* intermetallic Zr3Al [Pm-3m, #221], aluminum antisite on the zirconium site: LAK + defect scattering theory (remark: not checked against measurements) residual resistivity in the dilute limit 32.9 μΩ cm per at.%
* wurtzite GaN doped with 50% Sc on the cation sites, (0001) film, equibiaxial strain 0%, one SQS realization (Ga24Sc24N48), single polarization domain: r²SCAN (remark: not checked against measurements) piezoelectric constant e33 2.52 C/m², piezoelectric constant e31 -0.57 C/m², piezoelectric constant e15 -0.17 C/m², piezoelectric constant e31,f of a clamped film -2.62 C/m²
* CH3CH2CH2C adsorbate on the Co/Si-terminated CoSi(100) facet: RPBE//rev-vdW-DF2 (remark: the same calculation in rev-vdW-DF2 missed its lab check) formation energy (against CH4(g) and H2(g)) 4.26 eV
* HfO2, tetragonal, S.G. P42/nmc, cation sites 12.5% In and 12.5% Ta, cell and ions relaxed to zero stress, single Hf24In4Ta4O64 SQS cell: LDA (remark: not checked against measurements; the tetragonal cell is distorted, and is tetragonal only on average) calculated band gap (counting any defect levels) 3.55 eV